First-principles data

1. 6-layer MoSe2 with AbA BcB AbA BcB AbA BcB stacking, site letters run upward through the stack, cations lowercase and anions uppercase: optB86b-vdW (remark: not checked against measurements) avg. ESP at layer 2 atoms minus avg. ESP at layer 1 atoms (bottom-up numbering) -39.5 mV, avg. ESP at layer 3 atoms minus avg. ESP at layer 2 atoms (bottom-up numbering) 47.8 mV, avg. ESP at layer 4 atoms minus avg. ESP at layer 3 atoms (bottom-up numbering) -47.8 mV, avg. ESP at layer 5 atoms minus avg. ESP at layer 4 atoms (bottom-up numbering) 47.8 mV, avg. ESP at layer 6 atoms minus avg. ESP at layer 5 atoms (bottom-up numbering) -58.3 mV
2. a 5-layer stack of WSe2 in AbA CaC AcA CbC BcB stacking, sites lettered from the bottom, anions in capitals: LDA (remark: not checked against measurements) avg. ESP at layer 2 atoms minus avg. ESP at layer 1 atoms (bottom-up numbering) 76.6 mV, avg. ESP at layer 3 atoms minus avg. ESP at layer 2 atoms (bottom-up numbering) -0.1 mV, avg. ESP at layer 4 atoms minus avg. ESP at layer 3 atoms (bottom-up numbering) -62.8 mV, avg. ESP at layer 5 atoms minus avg. ESP at layer 4 atoms (bottom-up numbering) -14.3 mV